Computed values

We ran the study of a defect in DD-RSH-CAM (with r²SCAN+rVV10's lattice and size correction) on the point defect V(I) in LuI3 in P63/mmc, No. 194 and found that its defect's deepest level by DD-RSH-CAM, from the nearer band edge is 0.75 eV and its anion vacancy's donor level below the conduction-band bottom, by DD-RSH-CAM is 0.75 eV.
When Mg2CdZnSe4 in I-42m is calculated with an optimally tuned hybrid with spin-orbit coupling, the calculated band gap is 3.36 eV.
We ran r²SCAN+U on Y7WMo8F48 in R-3, No. 148 and found that its energy of formation is -3.47 eV/atom.
When the (001) surface of KTb2CuS4 in Cmcm is calculated with r²SCAN, the surface energy is 0.55 J/m2.
When the point defect Sn(V) in Ba2V2O7 in P-1, No. 2 is calculated with the study of a defect (r²SCAN, along one configuration coordinate), the width of the defect's emission band at half its height, at 300 K is 0.54 eV and the defect's Huang-Rhys factor is 18.5.
We ran r²SCAN+rVV10 on LaInO in P4/nmm and found that its density is 6.35 g/cm³, its energy above competing phases is 46 meV/atom, its cohesive energy is 5.54 eV/atom and its states at Fermi level is 0.48 per eV per atom.
When C on N's site in N3S3F3 in R-3 is calculated with r²SCAN+rVV10, against HSE06's band edges, the defect's deepest level, from the nearer band edge is 2.08 eV, the defect's donor level, below the conduction-band bottom is 3.47 eV, the defect's acceptor level, above the valence-band top is 3.38 eV, the defect's classical barrier to capture is 1.90 eV and the peak energy of the acceptor's emission is 2.54 eV.
When a (20-1) slab of Sc16MgCo24Ir7 in C2/m, No. 12 is calculated with r²SCAN, the surface energy is 1.91 J/m2.
When a (110) slab of Nb3Mo7 in C2/m, No. 12 is calculated with r²SCAN+rVV10, the surface energy is 3.45 J/m2.
We ran PBEsol on a (001) slab of Hf2Ag in I4/mmm, No. 139 and found that its work function is 4.28 eV.
We ran r²SCAN on a (0001) slab of CsK2ScV2O8 in P-3m1, No. 164 (remark: may be polar) and found that its surface energy is 0.77 J/m2.
We ran r²SCAN on Ce2Co12Si7 in P-6, No. 174 and found that its bulk modulus is 180 GPa.